S8SnTaW2, neutral missing S atom (v_S) (next to 1 Ta and 2 W) in a sheet, 36-atom simulation cell, with respect to the elemental phases by DFT (PBEsol) -> formation energy 3.0 eV
Al2CO (I-42d) by hybrid DFT (HSE06) -> calculated smallest valence-to-conduction band gap at the same k-point 3.295 eV
BGe10Sn (P1, no. 1), mid pair by hybrid DFT (HSE06) (remark: doubtful: it includes the strain energy of another functional's geometry) -> pair interaction energy (negative = attractive) -0.026 eV
FeRh3Sc4 (I4/mmm, no. 139), neutral missing Fe atom (v_Fe), 32-atom supercell by TM -> N(E) within ~0.4 eV of E_F 0.433 states/eV per atom
BiO8SbV2 (Pnc2, no. 30) by DFT (r2SCAN) (remark: doubtful: two programs disagree under PBEsol) -> hole effective mass (harmonic mean over directions) 1.177 m0
GeIKO6 (P312, no. 149), (11-20) surface plane, 7.6-Å-thick slab by MACE-MPA-0 (machine-learned potential) -> surface energy γ 0.7 J/m2
AlBiSe (P21/m), sheet, 2 layers by optB88-vdW -> VBM depth below vacuum 4.5 eV
La4MgRu (F-43m, no. 216), Pt atom occupying a Ru lattice site (Pt_Ru), 1 in every 4 substituted by hybrid DFT (HSE06) -> calculated E_gap (HOMO-LUMO) 0.000 eV
Ag6Al (R-3, no. 148) by hybrid DFT (HSE06) (remark: doubtful: it includes the strain energy of another functional's geometry) -> formation energy per atom 0.0 eV atom⁻¹
Ca3Cu3Ga6SnSi2 (C2) by N12 -> N(E) within ~0.4 eV of E_F 0.233 states/eV per atom
double perovskite Ba2CdO6Te, neutral Cd on the Ba site (Cd_Ba), 30-atom simulation cell, with respect to the elemental phases by SevenNet-l3i5 (machine-learned potential) (remark: doubtful: the cell's symmetry or starting geometry may have kept it from a lower structure) -> formation energy 5.9 eV
IrCuB (Fdd2), neutral Cu vacancy, 24-atom cell by DFT (r2SCAN) -> N(E) within ~0.4 eV of E_F 0.227 states/eV per atom
La2Ni3Si2 (C2/m, no. 12), (100) surface plane, 9.5-Å-thick slab by DFT (LDA) -> work function Φ 2.7 eV
ruthenium dioxide (RuO2) (C2/m, no. 12), (100) surface plane, 13.8-Å-thick slab by vdW-DF-cx -> N(E) within ~0.2 eV of E_F 0.596 states/eV per atom
AlAu (I4/mcm, no. 140) by r2SCAN+SOC (remark: doubtful: it includes the strain energy of another functional's geometry) -> formation energy per atom -0.4 eV atom⁻¹ [observed: AlAu (β): formation enthalpy = -77.4 kJ/mol]
AgAs4CuNa10 (P2/m, no. 10) by PET-OMat-S (machine-learned potential) -> Voigt–Reuss–Hill shear modulus 11.97 GPa, Young's modulus (Voigt–Reuss–Hill average) 30.94 GPa, highest Gamma-point phonon wavenumber of the calculated cell 273.7 cm-1, ΔE_mix vs. R-3m Na5AgAs2 and R-3m Na5CuAs2 1.373 meV/atom, Poisson's ratio (Voigt–Reuss–Hill average) 0.292, polycrystalline longitudinal sound velocity 3.650 km s⁻¹
CSi3Sn (R3m, no. 160) by DFT (PBEsol) (remark: without LO-TO splitting) -> top zone-centre optical mode 729 cm-1
BCPdY (P4/nmm, no. 129), (100) surface plane, 5.6-Å-thick slab by DFT (r2SCAN) -> surface energy γ 2.0 J/m2
MgO10V4 (P-1, no. 2), W atom occupying a vanadium lattice site (W_V) (4-fold site), 1 in every 8 substituted by DFT (r2SCAN) -> a 5.009 Å, lattice constant b 5.287 Å, lattice parameter c 7.796 Å, ⟨d_NN⟩ (dopant site, 4-fold coordination) 1.777 Å, relative change in volume per atom 2.266 %
CrWN2 (R3m), (11-20) surface, 4.3 Å film by DFT (PBEsol) (remark: not the ground state) -> net spin moment 0.1 Bohr magnetons per atom
AlGa2Li3O6 (C2/m, no. 12), neutral missing Li atom (v_Li) (site 2 of 2), 36-atom simulation cell, with respect to the elemental phases by DFT (LDA) (remark: doubtful: it includes the strain energy of another functional's geometry) -> formation energy 5.4 eV
plutonium triiodide (PuI3) (Cmcm, no. 63), 2D sheet, 1-layer by MVS -> CBM depth below vacuum 4.4 eV
BiSbSe4 (P-1, no. 2) by r2SCAN+D3(BJ) -> formation energy per atom -0.3 eV atom⁻¹
AsFrLi2 (Pmmn, no. 59), (010) surface plane, 14.1-Å-thick slab by DFT (PBEsol) -> CBM depth below vacuum 2.2 eV
Ga2GeTe (I-42d, no. 122), (110) surface plane, 12.6-Å-thick slab by HISS -> CBM depth below vacuum 3.8 eV
Cu2GeS2Se (Imm2), Sb substituting for Ge, 1 in 5 by N12 -> N(E) within ~0.4 eV of E_F 0.253 states/eV per atom
Pt5Ta4Zn (P4/mmm, no. 123), (101) surface plane, 8.3-Å-thick slab by hybrid DFT (HSE06) (remark: doubtful: it includes the strain energy of another functional's geometry) -> surface energy γ 2.7 J/m2
As7Ga8P (Fmm2, no. 42), neutral As on the Ga site (As_Ga) (site 2 of 4), 32-atom supercell by hybrid DFT (HSE06) -> calculated maximum gap around the Fermi energy 0.555 eV, calculated E_gap (HOMO-LUMO) 0.555 eV
CoNiCuAl2 (P3m1) by mBEEF -> N(E) within ~0.2 eV of E_F 0.530 states/eV per atom
AlCuNiZr (P-6m2, no. 187), Ti atom occupying a Zr lattice site (Ti_Zr) (8-fold site), 1 in every 8 substituted by BEEF-vdW -> N(E) within ~0.4 eV of E_F 0.614 states/eV per atom
Hf3RuSZr3 (P1, no. 1) by DFT (PBEsol) -> formation energy per atom -0.5 eV atom⁻¹
Al4CoGe2Sc2 (I4/mmm, no. 139), (100) surface plane, 8.0-Å-thick slab by DFT (PBEsol) -> N(E) within ~0.2 eV of E_F 0.631 states/eV per atom